Simulation summary

formula  symmetry  method  formation energy per atom [eV/atom]
Co2 Li1 O4  I41/amd  HSE  -1.40